First-principles data

amorphous indium gallium zinc oxide with an atomic ratio of In:Ga:Zn = 1:1:2, O atom (bonded to 2 In and 2 Zn; 3.41 Å from the defect) at an O vacancy (charge 0; the missing O was bonded to 2 In and 2 Zn; nearest metals Zn at 1.7 Å, In at 2.0 Å, In at 2.1 Å, Zn at 2.4 Å and In at 3.2 Å); LAK on r²SCAN geometries (remark: such values missed their lab check; a learned potential made the glass); quadrupole coupling C_Q of ¹⁷O: -3.19 MHz
amorphous-phase InGaZnO4, O atom (bonded to 1 Ga and 2 Zn; 3.05 Å from the defect) at interstitial H (charge +1; as a hydroxyl; nearest metals Zn at 2.3 Å, Zn at 2.6 Å, Zn at 2.6 Å, Zn at 2.7 Å and Ga at 2.8 Å); LAK on r²SCAN geometries (remark: such values missed their lab check; a learned potential made the glass); quadrupole coupling C_Q of ¹⁷O: 4.54 MHz
amorphous In-Ga-Zn oxide (In:Ga:Zn = 1:3:6), O atom (bonded to 1 In, 1 Ga and 2 Zn; 3.48 Å from the defect) at an O vacancy holding one H (charge -1; as H on metal; the missing O was bonded to 2 In, 1 Ga and 1 Zn; nearest metals In at 2.0 Å, Zn at 2.0 Å, Ga at 2.5 Å, In at 2.6 Å and Zn at 3.1 Å); LAK on r²SCAN geometries (remark: such values missed their lab check; a learned potential made the glass; the structure isn't a minimum in HSE06; metals trap two of the electrons, and in HSE06 such forms are almost never as stable as charge +1; includes a lasting rearrangement of the glass; the sign means little, as η is near 1); quadrupole coupling C_Q of ¹⁷O: 1.22 MHz
amorphous indium gallium zinc oxide with an atomic ratio of In:Ga:Zn = 2:2:1, O atom (bonded to 1 In, 1 Ga and 1 Zn at 1.89 to 2.20 Å), defect-free, melt-quenched sample 2; HSE06 on r²SCAN geometries (remark: such values missed their lab check; a learned potential made the glass); quadrupole coupling C_Q of ¹⁷O: 3.99 MHz
amorphous In-Ga-Zn oxide (In:Ga:Zn = 10:1:1), O atom (bonded to 4 In at 2.08 to 2.24 Å), defect-free, quenched sample 4; HSE06 on r²SCAN geometries (remark: such values missed their lab check; a learned potential made the glass); quadrupole coupling C_Q of ¹⁷O: -3.50 MHz
amorphous indium gallium zinc oxide with an atomic ratio of In:Ga:Zn = 1:2:1, O atom (neighbours Ga at 1.83 Å (which has 4 O), Ga at 1.85 Å (4 O), Zn at 1.99 Å (4 O); 3.11 Å from the defect) at an O vacancy (charge +2; the missing O was bonded to 3 Ga; nearest metals Ga at 2.5 Å, Ga at 2.6 Å, Ga at 2.8 Å, Zn at 3.5 Å and Ga at 3.6 Å); r²SCAN (remark: such values missed their lab check; a learned potential made the glass; includes a lasting rearrangement of the glass); quadrupole coupling C_Q of ¹⁷O: 5.32 MHz; field-gradient asymmetry η: 0.35
amorphous indium gallium zinc oxide with an atomic ratio of In:Ga:Zn = 5:1:6, O atom (bonded to 3 In; to 2 In and 1 Zn without the defect; 2.71 Å from the defect) at interstitial H (charge -1; as H on metal; nearest metals Zn at 1.6 Å, In at 2.0 Å, Zn at 3.0 Å, Ga at 3.1 Å and Zn at 3.2 Å); r²SCAN (remark: such values missed their lab check; a learned potential made the glass; usually not the lowest form at this charge); quadrupole coupling C_Q of ¹⁷O: 2.83 MHz; field-gradient asymmetry η: 0.65
amorphous indium gallium zinc oxide with an atomic ratio of In:Ga:Zn = 2:1:2, O atom (bonded to 1 In, 1 Ga and 1 Zn at 1.82 to 2.10 Å), defect-free, melt-quenched sample 1; r²SCAN with semicore states (remark: such values missed their lab check; a learned potential made the glass); quadrupole coupling C_Q of ¹⁷O: 3.99 MHz
amorphous In-Ga-Zn oxide (In:Ga:Zn = 1:1:4), O atom (bonded to 1 In, 1 Ga and 1 Zn; 2.87 Å from the defect) at interstitial H (charge -1; as a hydroxyl; nearest metals Zn at 2.2 Å, Zn at 2.3 Å, In at 2.5 Å, Zn at 2.7 Å and Zn at 2.9 Å); LAK on r²SCAN geometries (remark: such values missed their lab check; a learned potential made the glass; metals trap two of the electrons, and in HSE06 such forms are almost never as stable as charge +1; includes a lasting rearrangement of the glass); quadrupole coupling C_Q of ¹⁷O: 4.33 MHz
indium gallium oxide (amorphous, 1 In per 1 Ga), O atom (bonded to 3 In and 1 Ga; 2.73 Å from the defect) at an O vacancy (charge 0; the missing O was bonded to 1 In and 2 Ga; nearest metals Ga at 1.4 Å, Ga at 1.6 Å, In at 2.6 Å, In at 3.8 Å and In at 3.9 Å); r²SCAN (remark: such values missed their lab check; a learned potential made the glass); quadrupole coupling C_Q of ¹⁷O: 1.53 MHz; field-gradient asymmetry η: 0.48
amorphous indium gallium zinc oxide with an atomic ratio of In:Ga:Zn = 3:1:2, O atom (bonded to 2 In, 1 Ga and 1 Zn; 2.58 Å from the defect) at an O vacancy (charge 0; the missing O was bonded to 2 In, 1 Ga and 1 Zn; nearest metals In at 1.5 Å, In at 1.7 Å, Ga at 2.3 Å, Zn at 2.9 Å and Ga at 3.4 Å); HSE06 on r²SCAN geometries (remark: such values missed their lab check; a learned potential made the glass; includes a lasting rearrangement of the glass); quadrupole coupling C_Q of ¹⁷O: -2.37 MHz
indium zinc oxide (amorphous, 1 In per 3 Zn), O atom (bonded to 1 In and 3 Zn; 3.24 Å from the defect) at interstitial H (charge +1; as a hydroxyl; nearest metals Zn at 2.4 Å, Zn at 2.5 Å, Zn at 2.5 Å, Zn at 2.5 Å and In at 2.6 Å); HSE06 on r²SCAN geometries (remark: such values missed their lab check; a learned potential made the glass); quadrupole coupling C_Q of ¹⁷O: -3.20 MHz
amorphous In2O3, O atom (bonded to 4 In at 2.12 to 2.57 Å), defect-free, quenched sample 4; r²SCAN with semicore states (remark: such values missed their lab check; a learned potential made the glass); quadrupole coupling C_Q of ¹⁷O: 2.21 MHz
amorphous In-Ga-Zn oxide (In:Ga:Zn = 2:1:1), O atom (bonded to 2 In and 1 Ga; 3.60 Å from the defect) at an O vacancy holding one H (charge -1; as H on metal; the missing O was bonded to 2 In and 1 Ga; nearest metals Ga at 1.5 Å, In at 1.7 Å, In at 2.3 Å, Ga at 3.8 Å and In at 3.9 Å); HSE06 on r²SCAN geometries (remark: such values missed their lab check; a learned potential made the glass; metals trap two of the electrons, and in HSE06 such forms are almost never as stable as charge +1); quadrupole coupling C_Q of ¹⁷O: 3.94 MHz
indium zinc oxide (amorphous, 1 In per 5 Zn), O atom (bonded to 4 Zn; 3.03 Å from the defect) at an O vacancy holding one H (charge -1; as H on metal; the missing O was bonded to 1 In and 3 Zn; nearest metals Zn at 1.8 Å, Zn at 2.2 Å, In at 2.3 Å, Zn at 2.5 Å and Zn at 3.1 Å); r²SCAN (remark: such values missed their lab check; a learned potential made the glass; it may ionize in a larger cell; metals trap two of the electrons, and in HSE06 such forms are almost never as stable as charge +1); quadrupole coupling C_Q of ¹⁷O: 2.32 MHz; field-gradient asymmetry η: 0.89
amorphous indium gallium zinc oxide with an atomic ratio of In:Ga:Zn = 1:3:2, O atom (bonded to 2 In, 1 Ga and 1 Zn at 2.02 to 2.31 Å), defect-free, melt-quenched sample 1; HSE06 on r²SCAN geometries (remark: such values missed their lab check; a learned potential made the glass); quadrupole coupling C_Q of ¹⁷O: 3.33 MHz